{"formula": "+1.5% in-plane-strained GaN(10-10) with no spectator adsorbates", "case": "reaction H* + H* → H2(g) (recombinative desorption) at two bonded surface atoms (Ga-H and N-H), slab model with a 1.35 nm² lateral cell", "xc": "transition-state theory on ωB97M-V//r2SCAN+rVV10", "remark": "r2SCAN+rVV10 missed its lab check on barriers", "log10 of the rate constant of crossing the barrier in s⁻¹ (700 °C)": 0.4, "log10 of the rate constant of crossing the barrier in s⁻¹ (900 °C)": 2.6, "log10 of the rate constant of crossing the barrier in s⁻¹ (1100 °C)": 4.2}
{"formula": "Si3N4 (amorphous, surface F: 4.3 nm⁻², surface NH: 4.3 nm⁻²)", "case": "etch step (*N)2(*NH)SiF + HF(g) + H2O(g) → (*N)(*NH)SiF2 + *NH + H2O(g) (HF breaking the Si-N back bond (to *N), with H2O as the proton's relay), Si site, starting coordination 1 F (1.59 Å) + 3 N (1.69, 1.80, 1.84 Å), rupture of the 1.80 Å bond, lateral cell area 1.16 nm²", "xc": "transition-state theory on HSE06-D3(BJ)//r2SCAN+rVV10", "remark": "r2SCAN+rVV10 missed its lab check on barriers; a lower path may exist; its edge-sharing tetrahedra may be unusually reactive; one patch of a glass that a learned potential made; one site of one small amorphous model; the surface is metastable, as it has a lower form", "log10 of the rate constant of crossing the barrier in s⁻¹ (from the adsorbed state, 25 °C)": -10.1, "log10 of the rate constant of crossing the barrier in s⁻¹ (from the adsorbed state, 250 °C)": -0.9, "log10 of the rate constant of crossing the barrier in s⁻¹ (from the adsorbed state, 600 °C)": 4.0}